DFT results

formula  symmetry  theory  result
PdFe  Fddd  DFT-r2SCAN  volume 14 Å³/atom
Au2ZnGeS4  I-42m  r2SCAN50  computed minimum direct energy gap 3.403 eV